Mg_Ga near the a-Al<sub>2</sub>O<sub>3</sub>/a-InGaZnO<sub>4</sub> interface, at a depth of 0.2 Å in amorphous InGaZnO<sub>4</sub> from interface 2, 5-fold coordinated by O by r²SCAN (remark: one site in one model; shallow levels aren't counted) → equilibrium charge state for E<sub>F</sub> = E<sub>VBM</sub> of a-InGaZnO<sub>4</sub> 1 e, stable charge state with the Fermi level at the conduction band minimum of a-InGaZnO<sub>4</sub> -1 e
V_O–Se complex near the a-SiO<sub>2</sub>/a-InGaZnO<sub>4</sub> interface, depth in a-InGaZnO<sub>4</sub> = 1.3 Å, relative to interface 1 by TASK (remark: one site in one model; shallow levels aren't counted; the passivant doesn't stay bonded at the defect; includes a wider rearrangement of the stack; a more oxidized form may be more stable) → equilibrium charge state for E<sub>F</sub> = E<sub>VBM</sub> of a-InGaZnO<sub>4</sub> 6 e, stable charge state with the Fermi level at the conduction band minimum of a-InGaZnO<sub>4</sub> 0.00 e